First-principles data

Within r2SCAN-D4/SMD//B3LYP-D4, the SiH3-SnH3 + CH3C(O)OOH reaction in water (Si-Sn bond oxidation, cluster model of SiGeSn) (stepwise oxidation mechanism, 3 additional explicit waters, etchant concentration 1 mol/L) (remark: this method missed its lab check; the change with temperature is unreliable) is found to have a log10 of the reaction rate per bond in 1/s from the Eyring equation at 80 °C with 1 M etchant of -0.8. Within r2SCAN-D4/SMD//B3LYP-D4, the aqueous reaction Sc(OH)2(H2O)-OSi(OH)3 + F⁻ (Sc–O cleavage, Sc silicate cluster model) (3 additional explicit H₂O, etchant at 1 mol L⁻¹, path starting with binding of the new group at the metal center) (remark: this method missed its lab check; the change with temperature is unreliable; the metal has fewer neighbors than in many solids, so may react far more easily than its film; the metal may hold too few waters; ωB97M-V's barriers on metals are below measured ones; forms with a further bridge, which can be much lower, were left out) is found to have a log10 of the reaction rate per bond in 1/s from the Eyring equation at 80 °C with 1 M etchant of 6.9. Si–Si bond oxidation by H2O2 in the presence of HF in water (SiH2F-SiH3 cluster model of Si) (one-step oxidation mechanism, with 3 additional explicit waters, etchant as a preformed complex at 1 M) was studied in PBE0-D3(BJ)/SMD//B3LYP-D4 (remark: this method missed its lab check; the change with temperature is unreliable), where its log10 of the Eyring rate constant per bond (s⁻¹) at 80 °C and 1 M preassociated etchant equals 1.5. OH⁻-mediated Ge–O cleavage of Ge(OH)3-OSiH3, a cluster model of oxidized SiGe, in aqueous solution (without additional explicit water molecules, etchant 1 mol L⁻¹, associative route) was studied in r2SCAN-D4/SMD//B3LYP-D4 (remark: this method missed its lab check; the change with temperature is unreliable; with so few waters the barrier may be far off), where its log10 of the reaction rate per bond in 1/s from the Eyring equation at 80 °C with 1 M etchant equals 6.4.